DFT results

| Compound | Symmetry | System | Theory | Remark | Result |
|---|---|---|---|---|---|
| HfTa₃ | No. 65 | uniaxial strain ∥ [001]: -1.5% | PBE | - | electronic density of states near the Fermi level (within about 0.2 eV) 1.477 states/eV per atom |
| ordered Hg₀.₇₅Cd₀.₂₅ | No. 194 | - | r2SCAN | - | electronic density of states near the Fermi level (within about 0.2 eV) 0.266 states/eV per atom |
| Hf₄VCN₄ | No. 160 | - | r2SCAN | - | electronic density of states near the Fermi level (within about 0.2 eV) 0.422 states/eV per atom |
| IrCuAl2 | P63mc | -2.4% uniaxial strain along [1-100] | PBEsol | - | electronic density of states near the Fermi level (within about 0.2 eV) 0.391 states/eV per atom; strain energy per atom 5.521 meV atom⁻¹; σ (uniaxial, tension positive) -5.038 GPa |
| In₃AlN₃As | No. 6 | constrained to the In₃AlN₃P lattice | PBEsol | - | electronic density of states near the Fermi level (within about 0.2 eV) 0.101 states/eV per atom |
| fluorite-type PtSn₂ | No. 225 | biaxially strained by -0.8% in the (001) plane | r2SCAN | - | electronic density of states near the Fermi level (within about 0.2 eV) 0.300 states/eV per atom; average Fermi velocity 9.623 10⁵ m/s |
| PbGe₉ | No. 44 | uniaxial strain ∥ [100]: -4.5% | PBE | - | electronic density of states near the Fermi level (within about 0.2 eV) 0.092 states/eV per atom; strain energy per atom 15.24 meV atom⁻¹; σ (uniaxial, tension positive) -4.351 GPa |
| 1T-tantalum disulfide | - | - | LDA | - | electronic density of states near the Fermi level (within about 0.2 eV) 0.448 states/eV per atom; average Fermi velocity 5.811 10⁵ m/s; Hill shear modulus 46.45 GPa; Hill Young's modulus EH 111.1 GPa; second-order elastic constant C11 195.2 GPa; second-order elastic constant C12 36.46 GPa |
| In₂GaAlSe₆ | No. 146 | uniaxial strain ∥ [0001]: +0.75% | PBE | doubtful | electronic density of states near the Fermi level (within about 0.2 eV) 0.014 states/eV per atom |
| VPtS₂Se₂ | No. 10 | - | r²SCAN+rVV10 | - | electronic density of states near the Fermi level (within about 0.2 eV) 0.447 states/eV per atom; spin polarization P close to the Fermi level 59.22 %; largest atomic spin magnetic moment 1.471 μB |
| Ni2Al5 | I4/mmm | +1.2% uniaxial strain along [110] | PBE | - | electronic density of states near the Fermi level (within about 0.2 eV) 0.338 states/eV per atom; σ (uniaxial, tension positive) 1.651 GPa |
| NbCd | No. 51 | +1% biaxial strain in (001), no Poisson relaxation | PBEsol | - | electronic density of states near the Fermi level (within about 0.2 eV) 0.792 states/eV per atom; average Fermi velocity 3.758 10⁵ m/s; strain energy per atom 2.881 meV atom⁻¹; ⟨σ∥⟩ (tension positive) 3.105 GPa |
| FeWSn₂ | No. 4 | - | SCAN | - | electronic density of states near the Fermi level (within about 0.2 eV) 0.523 states/eV per atom; spin polarization P close to the Fermi level -26.33 %; largest atomic spin magnetic moment 2.586 μB |
| Mn₆IrNi | No. 123 | - | LDA | - | electronic density of states near the Fermi level (within about 0.2 eV) 1.297 states/eV per atom; largest atomic spin magnetic moment 0.004 μB |
| FeCo₂Pd | No. 12 | - | WC | - | electronic density of states near the Fermi level (within about 0.2 eV) 1.042 states/eV per atom; average Fermi velocity 2.844 10⁵ m/s; spin polarization P close to the Fermi level -73.57 %; largest atomic spin magnetic moment 2.758 μB |
| Ca₃La₃Sn₂ | No. 47 | biaxially strained by -1.5% in the (001) plane | PBEsol | - | electronic density of states near the Fermi level (within about 0.2 eV) 0.995 states/eV per atom; strain energy per atom 4.172 meV atom⁻¹; ⟨σ∥⟩ (tension positive) -1.374 GPa |